First-principles data

180° ferroelectric domain wall parallel to (100) in the polar orthorhombic (Pca2_1) phase of ZrO2, with the tetragonal pattern kept and the polar layers in register; r2SCAN+rVV10 (remark: not checked against measurements); computed E_g (of a single domain, on the supercell's k-mesh): 4.40 eV; computed E_g (with the walls, on the supercell's k-mesh): 4.33 eV; valence-band offset relative to a single domain: 0.01 eV; conduction band edge energy referenced to the single-domain conduction band edge: -0.05 eV